Computed values

F-terminated m-HfO₂(1̄11) (18.3 F nm⁻²), surface O atom (bonded to 3 Hf; 4.7 Å below the adsorbate-free surface's top heavy atom; one of 2 alike) beside intact adsorbed TaCl5, coverage 0.76 per nm² | r2SCAN on r2SCAN+rVV10 geometries (remark: the surface is metastable, as it has a lower form; partly dissociated, with a bond stretched by over 18%; a bond of the surface opens) | ground-state Bader charge of O -1.27 e | Bader charge on O in the core-hole state, including the charge of the hole -0.77 e | spread of the O 1s initial-state shifts across like atoms (highest minus lowest) 0.08 eV
Si-Si oxidation in the Si(SiH₃)F₂-SiH₃ silicon cluster model by H₂O₂(aq), no further explicit waters, etchant at 1 mol/L, one-step oxidation | PBE0-D3(BJ)/SMD//B3LYP-D4 (remark: this method missed its lab check; a closed shell was kept, though an open one is lower) | free-energy barrier relative to infinitely separated reactants, 2 Si-O bonds form, Si-Si breaks, O-O breaks, H transfer, 25 °C 112.4 kJ mol⁻¹